Simulation summary

When cubic LaPdIn2 in Fm-3m is calculated with LDA (remark: doubtful: the cell and its end members may not have kept one structure), the ΔE_mix vs. Pm-3m PdIn and Pm-3m LaIn is 55.62 meV/atom.